First-principles data

PW91 run on AuNi2Sn (Fm-3m, cubic), neutral Ni_{Sn} center, 32-atom cell finished: near-Fermi-level density of states (DOS, window half-width ≈ 0.4 eV) = 0.680 states/eV per atom
DFT (PBEsol) run on MoReS2Te2 (Imm2, orthorhombic), As_{S} center (next to 2 Mo and 1 Re), 1 in 8 finished: near-Fermi-level density of states (DOS, window half-width ≈ 0.4 eV) = 0.449 states/eV per atom
r2SCAN meta-GGA run on CrB (Cmcm), O substituting for B, 1 in 12 finished: near-Fermi-level density of states (DOS, window half-width ≈ 0.4 eV) = 0.623 states/eV per atom
r2SCAN meta-GGA run on In6N5P (P3m1, trigonal), Zn_{In} center (site 2 of 6), 1 in 24 finished: near-Fermi-level density of states (DOS, window half-width ≈ 0.4 eV) = 0.057 states/eV per atom
LAK run on FeS2Zr6 (P-62m, hexagonal) finished: near-Fermi-level density of states (DOS, window half-width ≈ 0.4 eV) = 0.737 states/eV per atom
r2SCAN meta-GGA run on Al2BInSb4 (R3m, rhombohedral) (remark: doubtful) finished: near-Fermi-level density of states (DOS, window half-width ≈ 0.4 eV) = 0.058 states/eV per atom
GFN1-xTB (tight binding) run on Pt2Se6Ti (P-3m1, trigonal) finished: near-Fermi-level density of states (DOS, window half-width ≈ 0.4 eV) = 0.832 states/eV per atom
DFT (PBEsol) run on Cr2Ta (P6_3/mmc, hexagonal), neutral H_{i} center, 36-atom cell finished: near-Fermi-level density of states (DOS, window half-width ≈ 0.4 eV) = 0.951 states/eV per atom
r2SCAN+SOC run on CdLiPt3Zn3 (P-4m2, tetragonal), Au_{Li} center, 1 in 4 finished: near-Fermi-level density of states (DOS, window half-width ≈ 0.4 eV) = 0.327 states/eV per atom
r2SCAN meta-GGA run on ordered Ba0.5Sr0.5TaO3 (P4/mmm, tetragonal) finished: near-Fermi-level density of states (DOS, window half-width ≈ 0.4 eV) = 0.242 states/eV per atom
DFT (PBEsol) run on MnFeNi2 (Pmmm), Cu substituting for Mn, 1 in 8 finished: near-Fermi-level density of states (DOS, window half-width ≈ 0.4 eV) = 0.982 states/eV per atom, spin polarisation near the Fermi level = 4.66 %, cell spin magnetic moment = 4.507 μB, maximum spin magnetic moment on a single atom = 2.850 μB
DFT (PBEsol) run on ordered HfTa1.5Nb1.5C4 (Cm, monoclinic), O_{C} center (site 1 of 8), 6.25% O finished: near-Fermi-level density of states (DOS, window half-width ≈ 0.4 eV) = 0.290 states/eV per atom